DFT-LDA predicts that Ta4Ge3C (space group P-43m) has a frequency of the lowest Γ-point optical mode (negative values denote imaginary frequencies) of -67.99 cm^-1.
PET-OMAD-S (machine-learned potential) gives ZrNbSi2 (space group Pmmm) (at 7.5 GPa) a frequency of the lowest Γ-point optical mode (negative values denote imaginary frequencies) of -47.23 cm^-1.
DFT (PBE) predicts that AlInPAs (space group Pmm2, #25) (at a pressure of 1.5 GPa) has a frequency of the lowest Γ-point optical mode (negative values denote imaginary frequencies) of 77.13 cm^-1.
rigid-ion Morse (force field) predicts that TiZrBa₂O₆ (space group Fm3̄m, #225) (under biaxial strain of +2% in the (001) plane) has a frequency of the lowest Γ-point optical mode (negative values denote imaginary frequencies) of 114.4 cm^-1.
MACE-MPA-0 (machine-learned potential) predicts that WTiO₅ (space group I4mm, #107) has a frequency of the lowest Γ-point optical mode (negative values denote imaginary frequencies) of -133.6 cm^-1.
DFT (PBE) predicts that AlSn₃ (space group P4/mmm, #123) (remark: doubtful) has a frequency of the lowest Γ-point optical mode (negative values denote imaginary frequencies) of 41.00 cm^-1.
DFT (PBE) predicts that Li2NbBiO6 (space group R-3) (+2.25% biaxial strain in the (0001) plane, other dimensions held) has a frequency of the lowest Γ-point optical mode (negative values denote imaginary frequencies) of 110.6 cm^-1, an average ε∞ of 7.535 and an orientationally averaged refractive index in the long-wavelength limit of 2.745.
SevenNet-l3i5 (machine-learned potential) predicts that WTiN₂ (space group Pmm2, #25) has a frequency of the lowest Γ-point optical mode (negative values denote imaginary frequencies) of 112.2 cm^-1.
PET-OMat-S (machine-learned potential) predicts that PdPt₂Fe (space group P4/mmm, #123) (cell parameters taken from FePt₂Ni) has a frequency of the lowest Γ-point optical mode (negative values denote imaginary frequencies) of 139.8 cm^-1.
Stillinger-Weber (force field) predicts that Zn₂HgCdSe₄ (space group P3m1, #156) has a frequency of the lowest Γ-point optical mode (negative values denote imaginary frequencies) of 41.19 cm^-1.
PW91 predicts that hexagonal InN has a frequency of the lowest Γ-point optical mode (negative values denote imaginary frequencies) of 82.93 cm^-1.
PET-OMat-S (machine-learned potential) gives CoRu₅Si₂Ge (space group Amm2, #38) a frequency of the lowest Γ-point optical mode (negative values denote imaginary frequencies) of 89.72 cm^-1.
MACE-MPA-0 (machine-learned potential) gives Al₃GaIn₃Sb₇ (space group R3m, #160) a frequency of the lowest Γ-point optical mode (negative values denote imaginary frequencies) of 21.91 cm^-1.
DFT (PBEsol) gives CdMgS₂ (space group I4̄2d, #122) a frequency of the lowest Γ-point optical mode (negative values denote imaginary frequencies) of 63.18 cm^-1, an average ε∞ of 5.009, an orientationally averaged refractive index in the long-wavelength limit of 2.238 and a ne − no of 0.002.
PET-OMAD-S (machine-learned potential) gives Pt₂RhTe₆ (space group C2/m, #12) a frequency of the lowest Γ-point optical mode (negative values denote imaginary frequencies) of 49.95 cm^-1.
DFT (PBEsol) predicts that GaInN2 (space group P-4m2) (at 1.5 GPa) has a frequency of the lowest Γ-point optical mode (negative values denote imaginary frequencies) of 145.4 cm^-1.
SevenNet-0 (machine-learned potential) predicts that SnRuPb₂O₆ (space group P4/mmm, #123) has a frequency of the lowest Γ-point optical mode (negative values denote imaginary frequencies) of -124.5 cm^-1.
SevenNet-l3i5+D3(BJ) (machine-learned potential) predicts that ScVCl8 (space group P2) has a frequency of the lowest Γ-point optical mode (negative values denote imaginary frequencies) of 42.46 cm^-1.
MACE-MPA-0 (machine-learned potential) gives ZnCdEuP₂ (space group P3m1, #156) a frequency of the lowest Γ-point optical mode (negative values denote imaginary frequencies) of 78.19 cm^-1.
MACE-MPA-0 (machine-learned potential) predicts that Fe₃O₅ (space group Amm2, #38) (remark: doubtful) has a frequency of the lowest Γ-point optical mode (negative values denote imaginary frequencies) of 106.4 cm^-1.
SevenNet-l3i5 (machine-learned potential) gives GaLuO₃ (space group C2/m, #12) a frequency of the lowest Γ-point optical mode (negative values denote imaginary frequencies) of -57.20 cm^-1.
DFT (PBEsol) predicts that InRuZrMg (space group P4mm, #99) has a frequency of the lowest Γ-point optical mode (negative values denote imaginary frequencies) of 103.1 cm^-1.
SevenNet-l3i5 (machine-learned potential) predicts that Ti₅Hf₃N₈ (space group P4/mmm, #123) has a frequency of the lowest Γ-point optical mode (negative values denote imaginary frequencies) of 96.94 cm^-1.
r2SCAN+D3(BJ)-ATM predicts that GaAs (space group P63mc) (on the lattice of InAs) has a frequency of the lowest Γ-point optical mode (negative values denote imaginary frequencies) of 66.50 cm^-1.
PBE+D3(BJ) gives PbSiAs₂ (space group R3m, #160) (under biaxial strain of -0.75% in the (0001) plane) a frequency of the lowest Γ-point optical mode (negative values denote imaginary frequencies) of 40.29 cm^-1.
PET-OMat-S (machine-learned potential) gives Ru₃ZrC (space group Pm3̄m, #221) (at a pressure of 4 GPa) a frequency of the lowest Γ-point optical mode (negative values denote imaginary frequencies) of 161.4 cm^-1.
Stillinger-Weber (force field) predicts that ZnHgSSe (space group R3m) has a frequency of the lowest Γ-point optical mode (negative values denote imaginary frequencies) of 68.92 cm^-1.
DFT (PBEsol) gives NbZrCN (space group P4/mmm, #123) (under biaxial strain of +1.2% in the (001) plane) a frequency of the lowest Γ-point optical mode (negative values denote imaginary frequencies) of 196.3 cm^-1.
PET-OMAD-S (machine-learned potential) gives YAl4GaN6 (space group P3m1) a frequency of the lowest Γ-point optical mode (negative values denote imaginary frequencies) of 42.79 cm^-1.
GFN1-xTB (tight binding) predicts that SiGe (space group Cm) (+1.6% biaxial strain in the (010) plane) has a frequency of the lowest Γ-point optical mode (negative values denote imaginary frequencies) of 79.11 cm^-1.
MACE-MPA-0 (machine-learned potential) gives CsI (space group Fm3̄m, #225) (under biaxial strain of -1.5% in the (001) plane) a frequency of the lowest Γ-point optical mode (negative values denote imaginary frequencies) of 58.85 cm^-1.
CHGNet 0.3.0 (machine-learned potential) gives FeSi-type RuSi (space group P2₁3, #198) (under biaxial strain of -0.75% in the (001) plane) a frequency of the lowest Γ-point optical mode (negative values denote imaginary frequencies) of 41.71 cm^-1.